reaction HF + Ga(NH2)2(NH3)(NHGa(NH2)2(NH3)) → GaF(NH2)2(NH3) + Ga(NH2)3(NH3) in aqueous solution, 1 M in pure H2O, no dissociation, no explicit solvent waters by ωB97M-V/SMD//B3LYP-D4 (remark: checked against only a few measurements; the continuum hydrates HF too weakly) -> ΔG at 25 °C -75.5 kJ/mol, E_el(products) − E_el(reactants) -58.2 kJ/mol
HBr + Al(OH)2(AsH2)(H2O) reaction yielding AsH3 + AlBr(OH)2(H2O) in water, 1 M in pure H2O, no dissociation, no explicit solvent waters by r2SCAN-D4/SMD//B3LYP-D4 (remark: checked against only a few measurements) -> ΔG at 25 °C -121.2 kJ/mol
reaction HCl + In(NH2)2(NH3)(NHIn(NH2)2(NH3)) → InCl(NH2)2(NH3) + In(NH2)3(NH3) in aqueous solution, 1 M in pure H2O, no dissociation, no explicit solvent waters by r2SCAN-D4/SMD//B3LYP-D4 (remark: checked against only a few measurements) -> ΔG at 25 °C -123.9 kJ/mol
aqueous reaction HOCl + H15FOSi10 (SMILES O[Si]1(F)[SiH]2[SiH2][SiH]3[SiH2][SiH]([SiH2]2)[SiH2][SiH]1[SiH2]3) → HCl + H15FO2Si10 (SMILES O[Si]1(F)O[SiH]2[SiH2][SiH]3[SiH2][SiH]([SiH2]2)[SiH2][SiH]1[SiH2]3), 1 M in pure H2O, no dissociation, no explicit solvent waters by LC-ωPBE-D3(BJ)/SMD//B3LYP-D4 (remark: checked against only a few measurements) -> ΔG at 25 °C -425.0 kJ/mol
the aqueous reaction H2O2 + Si(OH)3(SiH(SiH3)2) → H2O + Si(OH)3(OSiH(SiH3)2), undissociated molecules at 1 mol/L in pure water, no explicit solvent by ωB97M-V/SMD//B3LYP-D4 (remark: checked against only a few measurements) -> ΔG at 25 °C -519.7 kJ/mol, E_el(products) − E_el(reactants) -538.6 kJ/mol
aqueous reaction CH3C(O)OOH + H16GeOSi9 (SMILES [OH][Ge]12[SiH2][SiH]3[SiH2][SiH]([SiH2][SiH]([SiH2]3)[SiH2]1)[SiH2]2) → CH3COOH + H16GeO2Si9 (SMILES [OH][Ge]12[O][SiH2][SiH]3[SiH2][SiH]([SiH2][SiH]([SiH2]3)[SiH2]1)[SiH2]2), 1 M in pure H2O, no dissociation, no explicit solvent waters by r2SCAN-D4/SMD//B3LYP-D4 (remark: checked against only a few measurements) -> ΔG at 25 °C -407.9 kJ/mol
HF + Al(OH)2(AsH2)(H2O) reaction yielding AsH3 + AlF(OH)2(H2O) in water, 1 M in pure H2O, no dissociation, no explicit solvent waters by r2SCAN-D4/SMD//B3LYP-D4 (remark: checked against only a few measurements; the continuum hydrates HF too weakly) -> ΔG at 25 °C -143.4 kJ/mol
Si(CH3)2(OSiH3)(CH2CH2CF3) + H3PO4 → Si(CH3)2(CH2CH2CF3)(OP(O)(OH)2) + SiH3(OH) in water, 1 M in pure H2O, no dissociation, no explicit solvent waters by ωB97M-V/SMD//B3LYP-D4 (remark: checked against only a few measurements) -> ΔG at 25 °C 3.8 kJ/mol, E_el(products) − E_el(reactants) -6.2 kJ/mol